Simulation summary

Li2Cu2(SO4)3 (space group C2/c)
functional: r2SCAN+U
mean Bader basin volume V_Bader of Li: 3.3 Å³
mean Bader basin volume V_Bader of Cu: 9.5 Å³
mean Bader basin volume V_Bader of S: 3.5 Å³
mean Bader basin volume V_Bader of O: 15.0 Å³

tetragonal MnFe2F8 (space group I-42m)
functional: r2SCAN+U
electron effective mass in the ab plane: 47 m_0